Compound, System, Functional, Remark, Result
"C-site vacancy close to the SiO2/4H-SiC interface, model 3 with SiO2 on both polar faces", "SiO2/4H-SiC(000-1) (C face) interface 2, site in the 4H-SiC 5.8 Å from the interface, 4 Si neighbours", HSE06, one site in one model, "total spin magnetisation in charge state -2 0.00 μB; shortest distance between Si atoms on opposite sides of the vacancy, charge state -2 2.43 Å"
As on Ga's site with added H near the interface of Al2O3 on cation-terminated In0.5Ga0.5As(001), "3.1 Å inside In0.5Ga0.5As from interface 1, the cation-terminated top In0.5Ga0.5As (001) surface capped by Al2O3", HSE06, one site in one model; its depth differs with its charge, total spin magnetisation in charge state -1 0.00 μB
W on Hf's site near the interface of monoclinic HfO2(001) on amorphous SiO2, "1.1 Å from interface 2 on the m-HfO2 side, 7-fold O-coordinated site", HSE06, one site in one model, "total spin magnetisation in charge state +2 0.00 μB; nearest-neighbor distance of the W atom, to O, charge state +2 1.754 Å; intrinsic atomic orbital (IAO) partial charge of W in charge state +2 2.08 e"